First-principles data

At the dielectric-dependent range-separated hybrid r²SCAN level, an intralayer Se interstitial in free-standing monolayer Janus 2H-MoSSe (remark: the same atoms are lower as another defect; such values missed their lab check) shows a double donor level (+/2+) above Ev of 0.27 eV, a double donor level (+/2+) below Ec of 2.33 eV, a vacuum-aligned ε(+2/+1) of -6.07 eV, a donor level (0/+) above Ev of 0.81 eV, a donor level (0/+) below Ec of 1.79 eV and a vacuum-aligned ε(+1/0) of -5.53 eV. According to ωB97M-V//r²SCAN+rVV10, the reaction O-H* + AsH3 → O-AsH2* + H2 on amorphous HfO2 with 6.7 OH per nm² (1.19 nm² cell) (remark: not checked against measurements; one patch of a glass that a learned potential made) has an energy of the adsorbed products relative to the separated reactants of 0.34 eV, an energy of the separated products relative to the separated reactants of 0.46 eV and an energy of desorption of the volatile product of 0.12 eV.